DFT results

- YGeTe3 (P-31m): HSE06 computed least direct gap 1.71 eV, computed band gap with spin-orbit coupling 1.09 eV
- AlRuO4 (P21/c): HSE06 computed least direct gap 1.84 eV, computed band gap with spin-orbit coupling 1.76 eV
- Li5InO4 (Pmmn): HSE06 computed least direct gap 4.35 eV, density 3.35 g/cm³, energy above competing phases 66 meV/atom
- MgHfTa2O8 (C2/c): HSE06 computed least direct gap 5.92 eV, density 8.32 g/cm³, energy above competing phases -5 meV/atom
- Cs2SrF4 (I4/mmm): HSE06 computed least direct gap 7.72 eV
- K2CeY2Zr2O10 (I4/mmm): HSE06 computed least direct gap 3.81 eV
- Lu2TiO5 (Cmcm): HSE06 computed least direct gap 4.89 eV
- Ga2Al4CrV4SiO24 (P1): HSE06 computed least direct gap 2.78 eV
- Ac6Si2O3N6 (P-1): HSE06 computed least direct gap 1.23 eV, computed band gap with spin-orbit coupling 1.12 eV
- CsInSb (C2/m): HSE06 computed least direct gap 1.01 eV, computed band gap with spin-orbit coupling 0.66 eV
- CaAlBO4 (Pnma): HSE06 computed least direct gap 7.12 eV
- Pb2LuTaO6 (Pnma): HSE06 computed least direct gap 3.95 eV, computed band gap with spin-orbit coupling 3.50 eV